First-principles data

At the DFT-r2SCAN level, a cadmium atom occupying a zinc lattice site (Cd(Zn)) (next to 4 Se) in Hg4Zn2Se3Te3 (P3m1, #156) (1 in every 6 substituted) shows a lattice constant a of 4.410 Å, a c-axis length of 21.72 Å, an average distance from the impurity site to the 4 nearest atoms of 2.734 Å and a change in average atomic volume of 1.065 %.

According to DFT-HSE06, a hydrogen atom occupying an oxygen lattice site (H(O)) (site 2 of 5) in Ba2TiSnO6 (Pmm2, #25) (8.33% H doping) has a calculated largest eigenvalue gap in the neighborhood of the Fermi level of 2.892 eV and a calculated energy of the lowest unoccupied state relative to the highest occupied state of 0.000 eV.

At the PET-OMat-S (machine-learned potential) level, In2SnS (I-42d, #122) shows an atomic volume of 32.3 Å³ per atom.

According to DFT-HSE06, a (10-11)-oriented TaCo6Ge6 surface (P6/mmm, #191) (11.2 Å thick film) (remark: doubtful: it includes the strain energy of another functional's geometry) has a surface energy σ of 1.88 J m⁻².

According to HSEsol, BaTa4O6 (P4/mmm) has a N(E) within ~0.4 eV of EF of 0.144 states/eV per atom.

At the optPBE-vdW level, a selenium atom occupying a phosphorus lattice site (Se(P)) in SrMgPd5P2 (P4/mmm, #123) (1 in every 8 substituted) shows a N(E) within ~0.4 eV of EF of 0.376 states/eV per atom.

According to PBE0, tetragonal BaWO4 has a calculated band-gap energy of 7.05 eV.

At the DFT-r2SCAN level, TiCu2Al (P63/mmc, #194) shows a lattice constant a of 4.107 Å and a c-axis length of 7.587 Å.

According to SevenNet-0 (machine-learned potential), Cu2SiO3 (Cmc21) has a frequency of the lowest Γ-point optical mode (negative values denote imaginary frequencies) of 55.15 cm^-1.

At the DFT-HSE06 level, a neutral nitrogen vacancy (V(N)) (site 3 of 3) in Ta3W2N5 (P-6m2, #187) (40-atom supercell) shows a N(E) within ~0.4 eV of EF of 0.314 states/eV per atom.

At the DFT-r2SCAN level, a (101)-oriented tetragonal AgTaO3 surface (6.4 Å thick film) shows an electron affinity of 3.90 eV.

According to r2SCAN+D3(BJ)-ATM, Cl substituting for O (next to 1 Mg and 3 Mo) in MgMo2O5 (Cmcm) (1 in 30) (remark: doubtful: the cells may differ in a second way, such as a distortion that only some of them made, so their differences needn't come from the stated change) has a substitution energy E_sub of 1.66 eV.

At the DFT-PBEsol level, Cd substituting for Mn (site 1 of 2) in Mn4CrSe8 (R-3m) (1 in 8) shows a N(E) within ~0.4 eV of EF of 0.541 states/eV per atom, a spin polarization near the Fermi level of -22.74 %, a total spin magnetic moment of the cell of 27.99 μB and a maximum spin magnetic moment on a single atom of 3.978 μB.

According to DFT (LDA), Sc4Sb2PS (P2/m) has a N(E) within ~0.4 eV of EF of 0.373 states/eV per atom.

At the rev-vdW-DF2 level, HfTiSSe2Te (Pm, #6) shows an atomic volume of 24.2 Å³ per atom.

At the r2SCAN+rVV10+SOC level, a (110)-oriented IrPtGe4 surface (I41/amd, #141) (8.4 Å thick film) (remark: doubtful) shows a N(E) within ~0.2 eV of EF of 0.441 states/eV per atom.